L10 GaMn (P4/mmm, no. 123) by DFT (PBE) -> density of states N(E) averaged over approximately E_F ± 0.2 eV 0.458 states/eV per atom, average v_F 5.267 10⁵ m/s, spin polarisation near the Fermi level -25.67 %, largest local magnetic moment (spin contribution) 2.450 μ_B
C49 titanium disilicide(001) slab, 5.4 Å thick film by DFT (PBE) (remark: doubtful) -> density of states N(E) averaged over approximately E_F ± 0.2 eV 0.477 states/eV per atom